crystal	symmetry	system	method	result
thortveitite (scandium disilicate)	-	(1 1 0) surface plane, thickness t = 15.2 Å	PBE	VBM depth below vacuum 7.3 eV
ReSTe	F4̄3m, #216	(0 0 1) surface plane, thickness t = 5.1 Å	PET-OMAD-S (machine-learned potential)	surface energy per unit area 0.6 J m-2